Ti$_{2}$Ge$_{3}$ (Cmce) / DFT (r2SCAN) / volume: 16.8 Å³ per atom
(001) Ac$_{2}$SnTe surface (I4$_{1}$/amd) / DFT (r2SCAN) / work function: 3.37 eV
Pt2InBi (P-6m2), (10-10) surface / RPA, on RPBE's structures / adsorption energy of OH in the RPA: 0.33 eV / adsorption energy of O in the RPA: 1.72 eV / adsorption energy of O less that of OH in the RPA: 1.38 eV
Sc$_{3}$AlC$_{2}$ (P6$_{3}$/mmc) / DFT (r2SCAN) / bulk modulus: 85 GPa